Calculated properties

## Au4PbSiP4 (Amm2, orthorhombic)
PET-OMat-S (machine-learned potential) results
remark: doubtful: the cell and its end members may not have kept one structure
formation energy referenced to the Cmcm phases of Au2PbP2 and Au2SiP2: -10.52 meV atom⁻¹